Calculated properties

Compound  Symmetry  Case  Functional  Remark  Result
PdV₅  No. 65  with the lattice vectors of Nb₅Pd  r2SCAN meta-GGA  doubtful  density of states within about 0.2 eV of the Fermi level 1.623 states/eV per atom; spin polarisation near the Fermi level -4.40 %; largest spin moment on one atom 2.111 μB
ScSn  No. 63  -  MGGAC  -  density of states within about 0.2 eV of the Fermi level 0.518 states/eV per atom; mean Fermi velocity 4.726 10⁵ m/s
In₂NSc₄  No. 139  -  HSE06 hybrid DFT  -  density of states within about 0.2 eV of the Fermi level 0.458 states/eV per atom
IrSnTe₄  No. 12  +4.5% [001] uniaxial strain  HSE06 hybrid DFT  -  density of states within about 0.2 eV of the Fermi level 0.345 states/eV per atom; energy relative to the unstrained cell 16.62 meV/atom; uniaxial stress, positive in tension 4.230 GPa
cobalt monoboride (CoB)  No. 62  (010) biaxial strain, ε = -3%  r2SCAN meta-GGA  -  density of states within about 0.2 eV of the Fermi level 0.145 states/eV per atom; energy relative to the unstrained cell 24.25 meV/atom; mean in-plane stress, positive in tension -18.01 GPa
AuSn₂  No. 15  -  r2SCAN meta-GGA  -  density of states within about 0.2 eV of the Fermi level 0.404 states/eV per atom
InSbSn  No. 216  with the lattice vectors of AgSnSb  PBEsol+D3  -  density of states within about 0.2 eV of the Fermi level 0.566 states/eV per atom; mean Fermi velocity 11.51 10⁵ m/s
SrZn₂  No. 129  -  OFR2  -  density of states within about 0.2 eV of the Fermi level 0.690 states/eV per atom
ordered W₀.₅Mo₀.₅Ru  No. 123  -  DFT (PBEsol)  -  density of states within about 0.2 eV of the Fermi level 1.014 states/eV per atom; mean Fermi velocity 5.244 10⁵ m/s; shear modulus (Hill average) 131.0 GPa; Young's modulus (Hill average) 345.5 GPa; elastic constant C11 542.6 GPa; elastic constant C12 141.6 GPa
GeLaPRu₂  No. 107  -  optB88-vdW  -  density of states within about 0.2 eV of the Fermi level 0.460 states/eV per atom
LuTi2Ga4  I4/mmm  +1.2% uniaxial strain along [001]  DFT-LDA  -  density of states within about 0.2 eV of the Fermi level 0.834 states/eV per atom
SiY₃Zn₂  No. 123  with the lattice vectors of Y₃Zn₂Ga  HSE06 hybrid DFT  -  density of states within about 0.2 eV of the Fermi level 0.433 states/eV per atom
half-Heusler MgPtSb  -  (110) biaxial strain, ε = -1%  DFT (PBEsol)  -  density of states within about 0.2 eV of the Fermi level 0.405 states/eV per atom; mean Fermi velocity 8.041 10⁵ m/s; energy relative to the unstrained cell 2.021 meV/atom; mean in-plane stress, positive in tension -1.649 GPa
C₄TaTi₂W  No. 156  with the lattice vectors of TaWMo₂C₄  DFT (PBEsol)  -  density of states within about 0.2 eV of the Fermi level 0.598 states/eV per atom
CuPt₃  No. 139  -  SOGGA  -  density of states within about 0.2 eV of the Fermi level 1.213 states/eV per atom; Drude plasma energy (mean over directions) 4.940 eV; Drude plasma energy (in the basal plane) 5.195 eV; Drude plasma energy (along c) 4.388 eV; resistivity times mean free path, ρλ (mean over directions) 7.609 10⁻¹⁶ Ω m²; resistivity times mean free path, ρλ (in the basal plane) 6.920 10⁻¹⁶ Ω m²
CdCu₂SSeSnTe₂  No. 8  -  AM05  -  density of states within about 0.2 eV of the Fermi level 0.073 states/eV per atom